DFT results

Crystal & System & Functional & Remark & Result \\
\hline
amorphous SiO2 with 4.1 OH per nm² & reaction WF6 → WF5* + F* at a full inhibitor layer of bis(dimethylamino)dimethylsilane (bound by SiMe2(NMe2)2 + H* → SiC4H12N* + C2H7N; 2.1 per nm²), 1.45 nm² cell, gas at 10 Pa & transition-state theory on HSE06-D3(BJ)//r2SCAN+rVV10 & not checked against measurements; an unconfirmed saddle; one patch of a glass that a learned potential made; the slab has a lower form; with estimated vibrations & log10 of the forward rate constant from the adsorbed state (s⁻¹) at 400 °C -1.7 \\
non-crystalline Si₃N₄ with 4.3 surface NH₂ and 4.3 surface NH per square nanometer & reaction [C11H19O2]* + Ru(tmm)(CO)3 → [C11H19O2]Ru(tmm)(CO)2* + CO (Ru(tmm)(CO)3 = tricarbonyl(trimethylenemethane)ruthenium) at a full inhibitor layer of 2,2,6,6-tetramethyl-3,5-heptanedione (enol) (bound by Hthd + NH2* → C11H19O2* + NH3; 1.7 per nm²), less one molecule per cell,, 1.16 nm² cell, gas at 10 Pa & transition-state theory on HSE06-D3(BJ)//r2SCAN+rVV10 & not checked against measurements; an unconfirmed saddle; its edge-sharing tetrahedra may be unusually reactive; one patch of a glass that a learned potential made; the reference layer relaxed to a lower form; the slab has a lower form; with estimated vibrations & log10 of the forward rate constant from the adsorbed state (s⁻¹) at 250 °C -8.6 \\
amorphous HfO₂ with 6.7×10¹⁴ OH/cm² & reaction O-H* + HfI4 → O-HfI3* + HI at a full inhibitor layer of ethanol (bound by EtOH + OH* → C2H5O* + H2O; 5.9 per nm²), less one molecule per cell,, 1.19 nm² cell, gas at 10 Pa & transition-state theory on optB88-vdW//r2SCAN+rVV10 & not checked against measurements; a lower path may exist; an unconfirmed saddle; one patch of a glass that a learned potential made; with estimated vibrations & log10 of the forward rate constant from the adsorbed state (s⁻¹) at 250 °C -1.4 \\
amorphous Al₂O₃ with 7.2×10¹⁴ OH/cm² & reaction O-H* + Mo(NtBu)2(NMe2)2 → O-Mo(NtBu)2(NMe2)* + HNMe2 (Mo(NtBu)2(NMe2)2 = bis(tert-butylimido)bis(dimethylamido)molybdenum) at a full inhibitor layer of butylphosphonic acid (bound by BuPO3H2 + OH* → PC4H10O3* + H2O; 5.4 per nm²), less one molecule per cell,, 1.11 nm² cell, gas at 10 Pa & transition-state theory on HSE06-D3(BJ)//r2SCAN+rVV10 & not checked against measurements; crowded by its periodic images; from a constrained structure, not a true saddle; one patch of a glass that a learned potential made; the reference layer relaxed to a lower form; the slab has a lower form; with estimated vibrations & log10 of the forward rate constant from the adsorbed state (s⁻¹) at 250 °C -74.6 \\
bare Ru(0001) surface & reaction HfCp(NMe2)3 → Hf(C5H5)(NMe2)2* + NMe2* (HfCp(NMe2)3 = (cyclopentadienyl)tris(dimethylamido)hafnium) at a full inhibitor layer of hexanethiol (bound by HexSH → C6H13S* + ½ H2; 5.7 per nm²), less one molecule per cell,, 1.57 nm² cell, gas at 10 Pa & transition-state theory on rev-vdW-DF2//r2SCAN+rVV10 & not checked against measurements; a structure isn't fully relaxed; from a constrained structure, not a true saddle; the inhibitors move aside, over an unknown barrier; with estimated vibrations & log10 of the forward rate constant from the adsorbed state (s⁻¹) at 250 °C -45.8 \\